DFT results

compound & symmetry & method & result \\
\hline
Ti3Ca2O8 & C2/m, No. 12 & r2SCAN+U+rVV10 & lattice thermal conductivity along the most conductive direction at 300 K (BTE, r2SCAN+U) 6.08 W/(m K); relative increase in lattice thermal conductivity κ_lat without isotope scattering at 300 K, from r2SCAN+U with van der Waals corrections 0.32 % \\
CaO3 & Aea2, No. 41 & r2SCAN+U+rVV10 & lattice thermal conductivity along the most conductive direction at 300 K (BTE, r2SCAN+U) 3.31 W/(m K) \\